First-principles data

We ran r²SCAN+rVV10 on polar orthorhombic (Pca21) Hf0.5Zr0.5O2 with Sc on 12.5% of the cation sites and compensating vacancies on 3.12% of the O sites ((111) film at 0% biaxial strain, one quasi-random Hf14Zr14Sc4O62 cell) and found that its average Z*_Born(Sc) is 3.93 e, its average Z*_Born(Hf) is 5.19 e, its average Z*_Born(Zr) is 5.29 e and its average Z*_Born(O) is -2.62 e.